According to r²SCAN, the 13 O atoms (those within 4 Å of the defect) at interstitial H (charge -1; as H on metal; nearest metals Ga at 1.7 Å, In at 1.9 Å, Zn at 2.2 Å, Ga at 3.0 Å and In at 3.4 Å) in amorphous mixed oxide of indium, gallium and zinc in the atomic proportions 3:1:2 (remark: not checked against measurements; a learned potential made the glass; the structure isn't a minimum in HSE06; usually not the lowest form at this charge; without the cell's charged background, about 0.2 eV higher per unit of positive charge) has a mean initial-state O 1s binding-energy shift (relative to the same atoms without the defect) of -0.12 eV. According to r²SCAN, an O atom (bonded to 2 In and 1 Zn; 2.73 Å from the defect) at an O vacancy (charge +2; the missing O was bonded to 3 In and 1 Zn; nearest metals In at 2.2 Å, In at 2.2 Å, In at 2.4 Å, Zn at 2.9 Å and In at 3.6 Å) in amorphous In-Ga-Zn oxide (In:Ga:Zn = 2:1:1) (remark: not checked against measurements; a learned potential made the glass; includes a lasting rearrangement of the glass; without the cell's charged background, about 0.2 eV higher per unit of positive charge; with the core hole its sign may differ) has an initial-state O 1s binding-energy shift (relative to its element's mean in the defect-free film) of -0.74 eV and an initial-state O 1s binding-energy shift (relative to the same atom without the defect) of -0.02 eV. At the transition-state theory on r2SCAN+rVV10 level, MoOCl4 adsorbed on a full inhibitor layer of acetylacetone (enol) (bound by Hacac → C5H7O2* + ½ H2; 2.7 per nm²), less one molecule per cell, on clean (110) surface of tungsten (surface cell area 1.48 nm²) (remark: not checked against measurements; with estimated vibrations) shows a Arrhenius activation energy of molecular desorption (400 °C) of 5.98 eV, a log10 of the prefactor of molecular desorption in s⁻¹ (400 °C) of 18.0, a log10 of the rate constant of molecular desorption in s⁻¹ (250 °C) of -39.7, a log10 of the rate constant of molecular desorption in s⁻¹ (400 °C) of -26.8 and a log10 of the rate constant of molecular desorption in s⁻¹ (550 °C) of -18.7. At the PBEsol ΔSCF on r2SCAN+rVV10 geometries level, a surface O atom (bonded to 2 Hf, and to Hf of the adsorbate; 0.7 Å below the adsorbate-free surface's top heavy atom) beside the adsorbed product of the step (O)2Hf(NEtMe)2* + H2O → (O)2Hf(NEtMe)(OH)* + HNEtMe (earlier: Hf(NEtMe)4 binds at O-H and loses NEtMe as HNEtMe, then the grafted group loses NEtMe as HNEtMe to another O-H) on hydroxylated monoclinic HfO<sub>2</sub>(-111) surface (2.3 terminal OH/nm², 2.3 bridging OH/nm²) (coverage 0.76 × 10¹⁴ cm⁻²) (remark: its lab check passed, but had no case like this; the product may have lower forms) shows a core-level O 1s binding energy (from the vacuum level of the adsorbate-free surface, calibrated to one measured line) of 535.26 eV and a core-level O 1s binding-energy shift (relative to the substrate's own line) of -0.08 eV. At the r2SCAN on r2SCAN+rVV10 geometries level, a vacuum-separated Hf<sub>0.5</sub>Zr<sub>0.5</sub>O<sub>2</sub> (110) slab containing 2 cation planes and constructed from the tetragonal structure (space group P42/nmc) (indexed on a 3.6 × 3.6 × 5.2 Å cell, Hf and Zr in alternate planes, in-plane lattice relaxed, with areas as cut, bare, held to its symmetry) (remark: not checked against measurements) shows an energy of the crystal that it was cut from relative to the bulk monoclinic (P21/c) phase of 114.1 meV per cation. According to ωB97X-D3(BJ), gaseous IrO2H (name: hydridodioxoiridium) has a Hirshfeld charge on the Ir atom of 0.45 e, a Hirshfeld charge on each O atom of -0.23 e and a Hirshfeld charge on the H atom of 0.02 e. At the r2SCAN-D4//PBE0-D3(BJ) level, the gas-phase reaction BiH2(SH) → BiH + H2S (remark: not checked against measurements; spin-orbit coupling is treated only roughly) shows a reaction enthalpy at 298 K of 51.6 kJ/mol. At the ωB97M-V//r2SCAN+rVV10 level, the reaction SiHCl3(g) → SiCl3* + H* (dissociative adsorption) at the two atoms of one dimer (bare Ge and bare Ge) on Si(001)-(2×1):H surface, apart from the reacting sites (2.36 nm² supercell) (remark: r2SCAN+rVV10 missed its lab check on barriers) shows an activation barrier (from the adsorbed state) of 0.68 eV, a transition-state energy (relative to the separated reactants) of 0.24 eV, a reverse barrier of 2.40 eV and an overall barrier (largest rise from any state to a later one) of 0.68 eV. At the RPBE//r2SCAN+rVV10 level, the reaction Si2H6(g) → Si2H5* + H* (dissociative adsorption) at two top atoms that surface each other across a trough (bare Si and bare Si) on otherwise H-covered Si(110) (1.25 nm² cell) (remark: r2SCAN+rVV10 missed its lab check on barriers; a barrierless path may exist) shows an activation barrier (from the adsorbed state) of 0.28 eV, a transition-state energy (relative to the separated reactants) of 0.45 eV, a reverse barrier of 2.22 eV and an overall barrier (largest rise from any state to a later one) of 0.45 eV. According to r2SCAN+rVV10, a Cl atom (in AlCl2H5HfN3; bonded to Al) of the adsorbed product of the step Hf-N-H* + AlCl3 → Hf-N-AlCl2* + HCl (earlier: HfCl4 binds at N-H and loses Cl as HCl, then NH3 replaces the grafted group's Cl with NH2, releasing HCl (three times)) on β-Si3N4(0001) with 6.0 NH2 and 6.0 NH per nm² (coverage 0.67 per nm²) (remark: the product may have lower forms) has a bond length Cl-Al of 2.13 Å and a height above the adsorbate-free surface's top heavy atom of 4.7 Å. At the r²SCAN level, interstitial Cu in rutile TiO2 (P42/mnm) (remark: this charge state isn't settled) shows a Bader charge of the Cu atom (defect charge +3) of 1.40 e. At the r2SCAN+rVV10 level, one NH3 molecule on free-standing graphene with a six-atom hole (one ring) (remark: r2SCAN+rVV10 missed its lab check on the few such cases measured; the molecule can also react with the sheet) shows an adsorption energy (in its physisorption well, negative if bound) of -0.215 eV.